DFT results

- sodium tantalate (NaTaO₃) (No. 63), (100)-oriented surface, 7.2-Å-thick slab: CHGNet 0.3.0 (machine-learned potential) specific surface energy 0.3 J/m2